Calculated properties

PET-OMat-S (machine-learned potential) predicts that Mg2Hg4SeS5 (space group Cm) has a shear modulus (VRH average) of 16.88 GPa, a Young's modulus E in the Hill approximation of 45.49 GPa, a highest Γ-point phonon frequency of the simulation cell of 325.2 1/cm, a mixing enthalpy with respect to Imm2 MgHg$_2$S$_3$ and Imm2 MgHg$_2$Se$_3$ of 7.479 meV/atom, a Poisson's ratio ν$_H$ in the Hill approximation of 0.347 and a longitudinal wave speed c$_L$ in a polycrystal of 3.538 km s⁻¹. PET-MAD-S 1.6 (machine-learned potential) gives Nb$_3$Mo$_5$ (space group P4mm) a shear modulus (VRH average) of 69.64 GPa, a Young's modulus E in the Hill approximation of 181.8 GPa, an elastic constant C$_{11}$ of 286.4 GPa, an elastic constant C$_{12}$ of 95.42 GPa, an elastic constant C$_{13}$ of 92.15 GPa and an elastic constant C$_{33}$ of 269.9 GPa. DFT (PBEsol) predicts that SrMg$_3$Si$_2$ (space group Pn$\bar{3}$m) has a shear modulus (VRH average) of 17.61 GPa, a Young's modulus E in the Hill approximation of 46.56 GPa, a highest Γ-point phonon frequency of the simulation cell of 314.9 1/cm, a mixing enthalpy with respect to Fm$\bar{3}$m Mg$_2$Si and Fm$\bar{3}$m Sr$_2$Si of 158.7 meV/atom, a Poisson's ratio ν$_H$ in the Hill approximation of 0.322 and a longitudinal wave speed c$_L$ in a polycrystal of 5.334 km s⁻¹. PET-OMat-S (machine-learned potential) predicts that B$_2$NP (space group Pmn2$_1$) has a shear modulus (VRH average) of 193.2 GPa, a Young's modulus E in the Hill approximation of 450.1 GPa, a Poisson's ratio ν$_H$ in the Hill approximation of 0.165, a Vickers hardness (empirical model) of 29.17 GPa, a longitudinal wave speed c$_L$ in a polycrystal of 12.28 km s⁻¹ and an isotropic aggregate V$_S$ of 7.779 km s⁻¹.